DFT results

Q: What does vdW-DF3-opt2 give for TaGeBi (P4/nmm)?
A: The density of electronic states g(E) within roughly 0.2 eV on either side of the Fermi level is 0.357 states/eV per atom.